DFT results

crystal & symmetry & functional & Re(ε) at 633 nm & imaginary part of the dielectric function at 633 nm \\
\hline
NbPd2Au & Pmmn & r2SCAN meta-GGA & 7.2 & 30 \\
SrMg & Pm$\bar{3}$m & r2SCAN meta-GGA & -3.9 & 12 \\
LaScZn & P4/nmm & r2SCAN meta-GGA & -3.1 & 22 \\
delta-plutonium & Fm$\bar{3}$m & r2SCAN meta-GGA & -15 & 38 \\